## HfO2 [Pca21], neutral O vacancy (4-fold site), 24-atom cell
PBEsol results
mean outward displacement of first-shell atoms from the defect site: -0.009 Å
displacement d<sub>max</sub> of the most displaced host atom: 0.071 Å

## cubic VC, neutral vanadium vacancy (Vac<sub>V</sub>), supercell size: 32 atoms
PBEsol results
mean outward displacement of first-shell atoms from the defect site: -0.011 Å
displacement d<sub>max</sub> of the most displaced host atom: 0.049 Å